Crystal  System  Theory  Remark  Result
gaseous RhClBr  name: bromochlororhodium  PBE0-D3(BJ)//ωB97X-D3(BJ)  not checked against measurements; a ground state's spin is unsure  IE_ad 9.81 eV
gaseous GeCl(py)  name: chloro(pyridine)germanium  ωB97M-V//ωB97X-D3(BJ)  not checked against measurements  IE_ad 5.76 eV
gaseous AlH(NMe2)2  name: bis(dimethylamido)hydridoaluminium  PBE0-D3(BJ)//ωB97X-D3(BJ)  not checked against measurements  IE_ad 7.54 eV
gaseous RuMeF  name: fluoro(methyl)ruthenium  CCSD(T)//ωB97X-D3(BJ)  not checked against measurements  IE_ad 8.54 eV; vertical electron affinity (VEA) 1.74 eV
gaseous SnCl3(NSi2H6)  name: trichloro(disilylamido)tin  r2SCAN-D4//ωB97X-D3(BJ)  not checked against measurements; the ion is at best metastable  IE_ad 9.09 eV
gaseous Ru(EtCp)  name: (ethylcyclopentadienyl)ruthenium  r2SCAN-D4//ωB97X-D3(BJ)  not checked against measurements  IE_ad 5.51 eV; vertical electron affinity (VEA) 0.61 eV
gaseous ZnFI  name: fluoroiodozinc  CCSD(T)//ωB97X-D3(BJ)  not checked against measurements  IE_ad 10.11 eV; adiabatic electron affinity 1.09 eV
gaseous RuMeCl2  name: dichloro(methyl)ruthenium  r2SCAN-D4//ωB97X-D3(BJ)  not checked against measurements; a ground state's spin is unsure  IE_ad 8.85 eV